crystal  space group  functional  net magnetization [μB per atom]
hexagonal Zr₃Co₃Ge₂Si  P6̄  GGA-PBEsol  0.07